DFT results

V2MgSr2O8 (No. 166) was studied in r2SCAN meta-GGA (remark: doubtful: the cell and its end members may not have kept one structure), where its excess enthalpy over a mechanical mixture of R-3m Sr3V2O8 and R-3m Mg3V2O8 equals 106.6 meV/atom. Within PET-OMAD-S (machine-learned potential), SnZnP2 (No. 43) is found to have a cell volume per atom of 22.3 Å³ per atom. Within HISS, a neutral Sn vacancy (next to 4 Si) in Sn3GeSi2 (I-4m2) (30-atom cell) (remark: doubtful) is found to have a total spin magnetic moment of the cell of 2 μ_B. Tantalum replacing niobium in NiCo4Nb (No. 216) (1 of 4 replaced) was studied in GGA-PBEsol, where its near-Fermi-level density of states (DOS, window half-width ≈ 0.4 eV) equals 1.462 states/eV per atom, its spin polarization near the Fermi level equals -54.05 %, its total spin magnetic moment of the cell equals 15.49 μ_B and its largest local spin magnetic moment μ_spin equals 1.004 μ_B.